Formula & Case & Theory & Remark & Simultaneous adsorption energy of both reactant molecules (below zero when bound) [eV] & Reaction energy from separated reactants to separated products [eV] & Energy of the adsorbed products relative to the separated reactants [eV] & Total desorption energy of the two gaseous products [eV] \\
\hline
noncrystalline SiO$_2$ surface with 4.1 OH per 100 Å² & etch step (*O)SiF3 + HF(g) + iPrOH(g) → *OH + CH3(CH(CH3)(OH))(g) + SiF4(g) (HF breaking the last Si-O back bond, with iPrOH as the proton's relay; once the site has reacted with 2 HF), at the Si that starts bonded to F at 1.56, F at 1.57, F at 1.57 and O at 1.60 Å, whose 1.60 Å bond breaks, 1.45 nm² cell & HSE06-D3(BJ)//r²SCAN+rVV10 & not checked against measurements; one patch of a glass that a learned potential made; one site of one small amorphous model; the surface is metastable, as it has a lower form & -1.29 & -0.15 & -0.75 & 0.60 \\